{"compound": "Y5V2O12", "space_group": "P-1", "method": "r2SCAN+U", "D_calc [g/cc]": 5.07, "decomposition energy (negative if stable) [meV atom⁻¹]": 10}
{"compound": "Pd2Pt2Cu", "space_group": "P-3m1", "method": "r2SCAN", "D_calc [g/cc]": 15.27, "decomposition energy (negative if stable) [meV atom⁻¹]": 73, "atomization energy per atom [eV atom⁻¹]": 4.72, "total DOS at the Fermi energy [per eV per atom]": 1.25}
{"compound": "Nb5MoC6", "space_group": "Cmcm", "method": "LDA", "D_calc [g/cc]": 8.22, "decomposition energy (negative if stable) [meV atom⁻¹]": 33, "total DOS at the Fermi energy [per eV per atom]": 0.22}
{"compound": "Ti2CF2", "space_group": "R-3m", "method": "r2SCAN+rVV10", "D_calc [g/cc]": 4.32, "decomposition energy (negative if stable) [meV atom⁻¹]": -16, "atomization energy per atom [eV atom⁻¹]": 6.30, "total DOS at the Fermi energy [per eV per atom]": 0.39}
{"compound": "YAlO3", "space_group": "R-3c", "measured": "YAlO3 (orthorhombic perovskite, Pnma): density = 5.35 g/cm³", "method": "r2SCAN", "D_calc [g/cc]": 5.39, "decomposition energy (negative if stable) [meV atom⁻¹]": 27}
{"compound": "KZr3O2N2", "space_group": "P63mc", "method": "r2SCAN", "D_calc [g/cc]": 5.90, "decomposition energy (negative if stable) [meV atom⁻¹]": 81, "atomization energy per atom [eV atom⁻¹]": 6.45, "total DOS at the Fermi energy [per eV per atom]": 0.47}
{"compound": "RbAl2SbTe2", "space_group": "P-4m2", "method": "optB86b-vdW", "D_calc [g/cc]": 4.35, "decomposition energy (negative if stable) [meV atom⁻¹]": 36}
{"compound": "RuZnAl2", "space_group": "Fm-3m", "method": "r2SCAN", "D_calc [g/cc]": 6.67, "atomization energy per atom [eV atom⁻¹]": 4.04, "total DOS at the Fermi energy [per eV per atom]": 0.478}
{"compound": "NaGdOs3Si3", "space_group": "P4/nmm", "method": "r2SCAN", "D_calc [g/cc]": 9.68, "decomposition energy (negative if stable) [meV atom⁻¹]": 119, "atomization energy per atom [eV atom⁻¹]": 5.88, "total DOS at the Fermi energy [per eV per atom]": 0.46}
{"compound": "CaCu5-type ThNi5", "method": "r2SCAN", "D_calc [g/cc]": 10.60, "decomposition energy (negative if stable) [meV atom⁻¹]": -55, "atomization energy per atom [eV atom⁻¹]": 5.23, "total DOS at the Fermi energy [per eV per atom]": 0.78}
{"compound": "CsSrRu4As4", "space_group": "P4/nmm", "method": "r2SCAN", "D_calc [g/cc]": 6.90, "decomposition energy (negative if stable) [meV atom⁻¹]": 5, "atomization energy per atom [eV atom⁻¹]": 4.55, "total DOS at the Fermi energy [per eV per atom]": 0.44}
{"compound": "Sr3Pb2SnTe6", "space_group": "C2/m", "method": "r2SCAN", "D_calc [g/cc]": 5.97, "decomposition energy (negative if stable) [meV atom⁻¹]": 35, "atomization energy per atom [eV atom⁻¹]": 3.52}
{"compound": "Ca12Cr11TaO48", "space_group": "C222", "method": "r2SCAN+U", "D_calc [g/cc]": 3.34, "decomposition energy (negative if stable) [meV atom⁻¹]": 61, "total DOS at the Fermi energy [per eV per atom]": 0.14}
{"compound": "Y2AlThN4H", "space_group": "I4/mcm", "method": "r2SCAN", "D_calc [g/cc]": 7.27, "decomposition energy (negative if stable) [meV atom⁻¹]": 114, "atomization energy per atom [eV atom⁻¹]": 5.97}
{"compound": "La4Y2Cu3P3O6", "space_group": "Cmc21", "method": "r2SCAN", "D_calc [g/cc]": 6.03, "decomposition energy (negative if stable) [meV atom⁻¹]": 15, "atomization energy per atom [eV atom⁻¹]": 6.06}
{"compound": "IrCuBe2", "space_group": "Fm-3m", "method": "r2SCAN", "D_calc [g/cc]": 11.14, "decomposition energy (negative if stable) [meV atom⁻¹]": 44, "atomization energy per atom [eV atom⁻¹]": 5.06, "total DOS at the Fermi energy [per eV per atom]": 0.28}